First-principles data

## ion-pair production in the gas phase (e + WOCl2 → WCl2⁺ + O⁻ + e)
B2GP-PLYP-D3(BJ)//ωB97X-D3(BJ) results
remark: not checked against measurements; a ground state's spin is unsure
Eth (thermochemical, 0 K): 14.44 eV

## α-Al2O3 (R-3c), P on Al's site, net spin 1 μB at charge -1 and 0 μB at charge -2
HISS results
remark: such values missed their lab check
relaxation energy in charge state -1, from the equilibrium geometry of charge state -2: 2.14 eV
Huang–Rhys factor in charge state -1, starting from the geometry of charge state -2: 44
ħΩ (charge -1, -1/-2 configuration coordinate): 43 meV
relaxation energy in charge state -2, from the equilibrium geometry of charge state -1: 1.83 eV
Huang–Rhys factor in charge state -2, starting from the geometry of charge state -1: 41
ħΩ (charge -2, -1/-2 configuration coordinate): 38 meV

## second intermediate in the aqueous cleavage of the Ta-O bond of TaO(OH)2-OTaO(OH)2 (a cluster model of Ta2O5) by HF2⁻ with NH4⁺, 3 further explicit waters, etchant at 1 mol/L, its parts already together, a path on which the metal first binds the new group; at this point: with the bond whole and a new group other than water on the metal
B3LYP-D4/C-PCM results
Ta–O(leaving group) distance: 1.897 Å

## amorphous phase of In-Ga-Zn-O with 3:1:2 cation stoichiometry, O atom (bonded to 1 In, 1 Ga and 1 Zn at 1.81 to 2.14 Å), defect-free, quenched sample 3
DFT (r2SCAN) results
remark: such values missed their lab check; a learned potential made the glass
¹⁷O quadrupole coupling constant (C_Q): 4.99 MHz
asymmetry ηQ of the quadrupole coupling tensor: 0.60

## gas-phase dissociative ionization e⁻ + SiMe(OMe) → Si(OMe) + CH3⁺ + 2 e⁻
CCSD(T)//ωB97X-D3(BJ) results
remark: not checked against measurements
Eth (thermochemical, 0 K): 12.95 eV

## amorphous phase of In-Ga-Zn-O with 1:3:6 cation stoichiometry, Ga atom (neighbours O at 1.85, 1.86, 1.88 and 1.89 Å; nearest metal Ga at 2.95 Å; 5.09 Å from the defect) at an O vacancy holding one H (charge 0; as H on metal; the missing O was bonded to 1 Ga and 3 Zn; nearest metals Zn at 1.5 Å, Ga at 2.1 Å, Zn at 2.6 Å, Zn at 3.1 Å and Ga at 3.2 Å)
HSE06 on r2SCAN geometries results
remark: a learned potential made the glass; this form is never the stable one in HSE06
Ns↑ − Ns↓ in the atom's PAW sphere: 0.001 electrons
p contribution to the atom's net spin in its projector augmented-wave (PAW) sphere: 0.001 electrons
atomic d spin population ρd within the PAW radius: 0.001 electrons

## a 7-layer stack of H-MoTe2 in AbA BcB CaC AbA BcB CaC AbA stacking, sites lettered from the bottom, anions in capitals
rev-vdW-DF2 with spin-orbit coupling results
remark: not checked against measurements
layer-projected weight of the valence band maximum (VBM) on layer 6 from the bottom: 2 %
layer-projected weight of the valence band maximum (VBM) on layer 7 from the bottom: 98 %
E_CBM at wave vector 0.63 × ΓK w.r.t. the vacuum above the top surface: -4.413 eV
share of the CBM partial charge density in layer 1 from the bottom: 29 %
share of the CBM partial charge density in layer 2 from the bottom: 40 %
share of the CBM partial charge density in layer 3 from the bottom: 22 %

## ion-pair production in the gas phase (e + GeF2Br → GeF2⁺ + Br⁻ + e)
CCSD(T)//ωB97X-D3(BJ) results
remark: not checked against measurements
Eth (thermochemical, 0 K): 9.34 eV

## Al(CH3)3* + RuOF4* → Al(CH3)3F* + RuOF3* on Ru(0001)
rev-vdW-DF2 results
remark: this method missed its lab check; only an estimate, as no saddle converged; the top lies below the separated reactants or products
Ea relative to separately adsorbed reactants: -0.43 eV

## ion-pair production in the gas phase (e + PtBr2(CO) → PtBr(CO)⁺ + Br⁻ + e)
ωB97M-V//ωB97X-D3(BJ) results
remark: not checked against measurements
Eth (thermochemical, 0 K): 8.37 eV

## solid Al(C5H6ClO2)3 (C5H6ClO2 has SMILES CC(=O)C(Cl)=C(C)[O-]), molecular crystal, space group C2/c, 2 formula units per primitive cell
rev-vdW-DF2 results
d_avg(Al–O): 1.892 Å
minimum intermolecular H–H distance: 2.14 Å
closest intermolecular C···H contact: 2.76 Å
minimum intermolecular C–C distance: 3.42 Å

## amorphous phase of In-Ga-Zn-O with 5:1:6 cation stoichiometry, O atom (bonded to 1 In and 3 Zn; 3.60 Å from the defect) at interstitial H (charge +1; as a hydroxyl; nearest metals Zn at 2.5 Å, Zn at 2.6 Å, In at 2.6 Å, In at 2.6 Å and In at 2.8 Å)
LAK on r2SCAN geometries results
remark: such values missed their lab check; a learned potential made the glass
¹⁷O quadrupole coupling constant (C_Q): -2.63 MHz

## otherwise H-terminated Si(001)-(2×1), reaction SiCl3* + H* → SiCl2* + HCl(g) (elimination from an adsorbed fragment; the group's Cl leaves with the other site's H, and its Si atom bonds to that site) at the two atoms of one dimer (Ge-SiCl3 and Ge-H), 2.36 nm² cell
transition-state theory on RPBE//r2SCAN+rVV10 results
remark: not checked against measurements
log10 of the rate constant in s⁻¹ at 400 °C: -3.4
log10 of the rate constant in s⁻¹ at 600 °C: 0.7
log10 of the rate constant in s⁻¹ at 800 °C: 3.2
log10 of the rate constant in s⁻¹ at 1000 °C: 5.0

## gas-phase reaction [Zr(SiH3)4]2 → 2 Zr(SiH3)4
ωB97M-V//PBE0-D3(BJ) results
remark: not checked against measurements; unsure, as CCSD(T) disagrees; a species has a lower, rearranged form
dissociation enthalpy ΔH at 298 K: 429.1 kJ/mol
Gibbs free energy of reaction at 298 K and 1 bar: 324 kJ/mol
Gibbs free energy of reaction at 500 K and 1 bar: 262 kJ/mol
Gibbs free energy of reaction at 700 K and 1 bar: 203 kJ/mol

## amorphous InGaZnO4 (cooled at 270 K/ps), In atom (bonded to 5 O; 3.94 Å from the defect) at an O vacancy holding two H (charge 0; as two H on metals; the missing O was bonded to 2 In and 2 Zn; nearest metals Zn at 1.8 Å, Zn at 2.0 Å, In at 2.2 Å, Ga at 3.4 Å and Ga at 3.5 Å)
HSE06 on r2SCAN geometries results
remark: such values missed their lab check, which had only other elements; a learned potential made the glass; includes a lasting rearrangement of the glass
indium-115 quadrupolar coupling C_Q: 351 MHz

## O-transfer step from adsorbed HCO to the Mo(111) surface, HCO* → CH* + O*
rev-vdW-DF2 results
remark: this method missed its lab check
intrinsic activation energy of the surface step, from the adsorbed reactant: 0.42 eV